rVV10 gives hexagonal MnTe2 (P63/mmc) (remark: not the ground state) a compression modulus of 35 GPa. Experimentally, MnTe2 (pyrite, Pa-3) has a bulk modulus of 32.4 GPa.